Computed values

formula & case & theory & remark & result \\
\hline
cyclo[C(CHCH2)CHCHCHCHCH] adsorbed on Mo(111) & - & rev-vdW-DF2 & - & ΔZPE of adsorption -0.15 eV; q_ads (Bader) -1.47 e; work-function difference between the surface with and without the adsorbate, one adsorbate per 1.2 nm² -0.52 eV; ω_max of the adsorbate (harmonic) 3074 1/cm \\
a-Al2O3 slab with 7.2 surface OH per nm² & reaction benzaldehyde → benzaldehyde* (bound by its C and its O), in-plane cell area 1.11 nm² & r²SCAN+rVV10 & not checked against measurements; one patch of a glass that a learned potential made; the product is barely a minimum; the slab has a lower form & reaction energy with the products still adsorbed, referenced to the separated reactants -0.33 eV \\